First-principles data

| Formula | Space group | Functional | Result |
|---|---|---|---|
| TaLaBa2O6 | P2_1/c, #14 | derived from the RPA on formation and cohesion (on r2SCAN's orbitals) | formation energy per O atom by the RPA -5.58 eV |
| PdCoMn2 | Fm-3m, #225 | r2SCAN | density 8.49 g/cm³; energy above competing phases 121 meV/atom; cohesive energy 4.07 eV/atom; states at Fermi level 0.38 per eV per atom |
| ordered Cs0.5Li0.5Ge | Fd-3m, #227 | HSE06 | calculated least direct gap 0.97 eV; calculated band gap with spin-orbit coupling 0.97 eV |
| 3R-CaSi2 | R-3m | r2SCAN+rVV10 | magnetic moment 0.00 μB/atom |